Task: estimate the DD-PBE0 on HSE06 geometries result for Ni on Si's site in 3C-SiC [F-43m] (3C polytype, charge 0, spin 1, about Cs symmetry, nucleus: C with 4 Si at 1.88 to 1.89 Å, 4.76 Å from the atom with the most spin, mean of 2 alike).
Answer: isotropic ¹³C hyperfine coupling a 5.12 MHz, axial ¹³C hyperfine coupling b (A∥ = a + 2b) 1.11 MHz and net spin on the atom (in its Voronoi cell) 0.019 electrons

Task: estimate the RPBE//rev-vdW-DF2 result for the bond-breaking step HCOOH* → COOH* + hydrogen adatom on molybdenum (321) with a preadsorbed N(CH3)2 density of 3.6 nm⁻² (1.11 nm² cell).
Answer: activation barrier from the adsorbed reactant 0.07 eV, reverse activation barrier from the separately adsorbed products 1.03 eV and energy of the transition state less that on the clean surface, both relative to the gas 0.57 eV

Task: estimate the r²SCAN result for substitutional Cu at the Al site of the Σ5 (210)[001] symmetric tilt grain boundary in CsCl-type RuAl (most stable site, one solute atom per 1.19 nm²).
Answer: shortest Cu-Al distance from the solute 2.40 Å, shortest Cu-Ru distance from the solute 2.58 Å, Bader charge of the Cu solute -0.22 e, Hirshfeld magnetic moment of the Cu solute 0.00 μB and Voronoi volume of the Cu solute 14.4 Å³

Task: estimate the r2SCAN on HSE06 geometries result for the complex formed by H in an interstitial position and a B dopant on an Al site (H_i–B_Al) in wurtzite AlN (charge 0, spin 1/2, about Cs symmetry, nucleus: Al with 4 N at 1.88 to 1.92 Å and 1 B at 2.46 Å, 2.46 Å from the atom with the most spin, mean of 2 alike) (remark: this charge is never the stable one).
Answer: quadrupole coupling eQVzz/h of ²⁷Al -2.15 MHz and net spin on the atom (in its Voronoi cell) 0.055 electrons

Q: What does CCSD(T)//ωB97X-D3(BJ) give for the gas-phase ligand exchange AlH(CH3)2 + Si(CH3)3(N(CH3)2) → AlH(N(CH3)2)(CH3) + Si(CH3)4 (remark: not checked against measurements)?
A: The reaction enthalpy at 298 K is -45.0 kJ/mol.

Q: What does rev-vdW-DF2 give for atomic F adsorbed on Ru(0001) precovered with 3.9 O per nm² (1.02 nm² cell) (remark: this method missed its lab check on clean surfaces)?
A: The adsorption energy (negative if bound) is -4.21 eV and the change in adsorption energy from the clean surface (positive if weaker) is 0.07 eV.

Task: estimate the r²SCAN result for a Zn atom (bonded to 5 O; to 4 O without the defect; 2.38 Å from the defect) at interstitial H (charge +1; as a hydroxyl; nearest metals Zn at 2.4 Å, Ga at 2.4 Å, In at 2.4 Å, Zn at 2.6 Å and In at 2.7 Å) in non-crystalline In–Ga–Zn oxide with [In]:[Ga]:[Zn] = 2:1:3 (remark: not checked against measurements; a learned potential made the glass; includes a lasting rearrangement of the glass; without the cell's charged background, about 0.2 eV higher per unit of positive charge; with the core hole its sign may differ).
Answer: initial-state Zn 1s binding-energy shift (relative to its element's mean in the defect-free film) 0.42 eV and initial-state Zn 1s binding-energy shift (relative to the same atom without the defect) 0.16 eV

Task: estimate the rev-vdW-DF2//r2SCAN+rVV10 result for F2/hydroxylated bixbyite In2O3(111), bridging OH density 3.4 nm⁻² (coverage 0.56 per nm², intact) (remark: not checked against measurements; partly dissociated, with a bond stretched by over 18%; at best metastable, as a reacted form is lower in r2SCAN+rVV10).
Answer: adsorption energy (negative if bound) -0.76 eV

Task: estimate the r2SCAN on HSE06 geometries result for the complex formed by a Zn dopant on a Ga site and a Cd dopant on a Ga site (Zn_Ga–Cd_Ga) in 3C-GaP (charge -1, spin 1/2, about Cs symmetry, nucleus: P with 2 Ga at 2.31 Å, 1 Zn at 2.36 Å and 1 Cd at 2.55 Å, with the most spin).
Answer: net spin on the atom (in its Voronoi cell) 0.259 electrons

Q: What does PBEsol on HSE06 geometries give for the complex formed by a Nb dopant on a Zr site and a C dopant on an O site (Nb_Zr–C_O) in m-ZrO2 (charge -2, spin 1/2, on the O site with 4 Zr at a mean 2.21 Å, about C1 symmetry, nucleus: Zr with 7 O at 2.06 to 2.27 Å, 3.46 Å from the atom with the most spin) (remark: not checked against measurements)?
A: The quadrupole coupling eQVzz/h of ⁹¹Zr is -21.3 MHz.

Q: What does r2SCAN ΔSCF on r2SCAN+rVV10 geometries give for a Zr atom (in C6H18N3Zr; bonded to 3 N, and to F of the surface) of reacted Zr(NMe2)4 (split into C6H18FN3Zr (with F from the slab, with no bond to the surface) and C2H6N (on Si)) on β-Si3N4(0001) with 6.0 F and 6.0 NH per nm² (coverage 0.67 per nm²) (remark: its lab check passed, but had no case like this; its calibration, in a metal, may not carry over; other products may be lower; less sure for a transition metal in a compound)?
A: The core-level Zr 3d5/2 binding energy (from the vacuum level of the adsorbate-free surface, calibrated to one measured line) is 186.03 eV.

Q: What does optB88-vdW//rev-vdW-DF2 give for the CH2C(O)O* + O* → CHC(O)O* + OH* step on the (100) surface of Rh (remark: the same calculation in rev-vdW-DF2 missed its lab check)?
A: The activation barrier from the separately adsorbed reactants is 1.34 eV.

Q: What does transition-state theory on rev-vdW-DF2//r2SCAN+rVV10 give for the reaction H2O → OH* + H* (dissociative adsorption) on uncovered Ag(111) surface (1.15 nm² cell) (remark: r2SCAN+rVV10 missed its lab check on barriers)?
A: The log10 of the rate constant of crossing the barrier in s⁻¹ (from the adsorbed state, 300 °C) is -1.3 and the log10 of the rate constant of crossing the barrier in s⁻¹ (from the adsorbed state, 400 °C) is 0.6.

Q: What does r²SCAN give for ZnS [P63mc, #186] (wurtzite structure, in tension along [0001], other stresses relaxed) (remark: on a coarse k-mesh that may miss the band edges)?
A: The band gap (at r2SCAN's highest stress) is 1.73 eV.

Q: What does PBEsol on r2SCAN geometries give for the recoil ejection of F from the surface of F-modified Ge(100) (7.8 F atoms/nm² added to the clean p(2×2) buckled-dimer surface) (kick along the outward normal to the F atom, which has 1 F-Ge bond to the surface and is outermost, 1.28 nm² cell at 0 K) (remark: the same calculation in r2SCAN missed its lab check on differences between elements' cohesive energies)?
A: The frozen-atom removal energy (to take neutral F far away with every atom frozen) is 5.26 eV.

Q: What does r2SCAN+rVV10 give for one Ne atom in a-InGaZnO4 (at one cell's bottleneck, in a ring of 2 Ga, 2 In, 1 Zn and 5 O atoms, centred 1.79 Å from the nearest atom of the undisturbed glass, closest contact Ne to O 2.31 Å) (remark: not checked against measurements; a learned potential made the glass; bonds of the glass change)?
A: The barrier to permeation (highest point of the easiest path through the glass, relative to the free gas) is 2.10 eV, the barrier to diffusion (highest point of the easiest path through the glass, relative to the lowest site) is 1.62 eV and the zero-point correction to the barrier to permeation is 0.04 eV.